Simulation summary

C [Fd-3m, cubic] (pure shear stress on the (001) plane in the [100] direction) was studied in PBEsol (remark: not checked against measurements; in r2SCAN an instability sets in before the peak), where its engineering shear strain at the peak stress equals 35 %.